Computed values

When the reaction Rh(MeCp)(chd)* + O* → Rh(chd)* + cyclo[C(CH3)(O)CHCHCHCH]* on Rh(211) (chd: 1,3-cyclohexadiene) is calculated with harmonic transition-state theory on RPBE//rev-vdW-DF2 (remark: an adsorbate's ring lies on the surface, and has nearly left its metal; the barrier may be too low, as DFT didn't follow the whole path; only an estimate, as no saddle converged), the log10 of the forward rate constant in s⁻¹ at 200 °C, per site at unit coverages is 0.7, the log10 of the forward rate constant in s⁻¹ at 300 °C, per site at unit coverages is 2.9 and the log10 of the forward rate constant in s⁻¹ at 400 °C, per site at unit coverages is 4.4.
We ran harmonic transition-state theory on optB88-vdW//rev-vdW-DF2 on MoI3* → MoI2* + I* on the Si-terminated (10-11) surface of hexagonal MoSi2 (remark: the same calculation in rev-vdW-DF2 missed its lab check on barriers; the surface itself rearranges; no saddle, as the path falls straight to the products) and found that its log10 of the forward rate constant in s⁻¹ at 200 °C is 12.5, its log10 of the forward rate constant in s⁻¹ at 300 °C is 12.5, its log10 of the forward rate constant in s⁻¹ at 400 °C is 12.5 and its log10 of the site-normalized backward rate constant in s⁻¹ at unit coverages, 300 °C is 9.2.